Calculated properties

Q: What does DFT-PBEsol give for MgGaAlO4 (space group Imma) (+3% biaxial strain in the (001) plane, other dimensions held)?
A: The hole mass (harmonic mean over directions) is 1.633 m_e, the energy relative to the unstrained cell is 20.13 meV/atom and the mean in-plane stress, positive in tension is 10.48 GPa.

Q: What does GLLB-SC give for AlAsGaP (space group Pm) (under uniaxial strain of -1.5% in the [010] direction)?
A: The mean electron effective mass is 0.32 m_e.

Task: estimate the GW (G₀W₀@LDA) result for AlO4Ta (space group P-4m2) (at 3 GPa).
Answer: calculated smallest direct gap 4.970 eV

Task: estimate the MACE-MPA-0 (machine-learned potential) result for LuO8Si2Ta (space group I-4).
Answer: volume 10.0 Å³/atom

Q: What does PBE+U give for SiGeO4 (space group Cmmm)?
A: The volume is 8.9 Å³/atom.

Task: estimate the DFT-PBE result for CoNiRu (space group Imm2).
Answer: formation energy 0.12 eV/atom

Q: What does DFT (LDA) give for Al3GaN4 (space group Cm) (P3m1 ordering) (remark: doubtful: it includes the strain energy of another functional's geometry)?
A: The energy relative to the Pm order with 38% unlike pairs is 2.793 meV/atom.

Q: What does DFT (r2SCAN) give for Cd2HgSeTe2 (space group P3m1) (biaxially strained by +1.5% in the (0001) plane)?
A: The energy relative to the unstrained cell is 2.978 meV/atom and the mean in-plane stress, positive in tension is 1.051 GPa.

Q: What does DFT-PBEsol give for CdO6Si2Zn (space group R3) (under uniaxial strain of -3% in the [1-100] direction)?
A: The lattice constant c is 14.60 Å, the density is 5.674 g/cm³, the mean distance to the nearest neighbour is 1.825 Å, the shortest distance from Zn to its first shell of neighbours is 1.950 Å, the longest distance from Zn to its first shell of neighbours is 1.975 Å and the mean transverse strain is 0.971 %.

Q: What does rev-vdW-DF2 give for AsB2N (space group P-6m2)?
A: The volume is 13.5 Å³/atom.

Task: estimate the SCAN result for monoclinic C5Nb6.
Answer: density of states within about 0.4 eV of the Fermi level 0.329 states/eV per atom

Q: What does PET-OMAD-S (machine-learned potential) give for SnAl7 (space group P4/mmm)?
A: The shear modulus (Hill average) is 20.03 GPa, the Young's modulus (Hill average) is 54.90 GPa, the elastic constant C11 is 92.41 GPa, the elastic constant C12 is 53.51 GPa, the elastic constant C13 is 61.89 GPa and the elastic constant C33 is 98.66 GPa.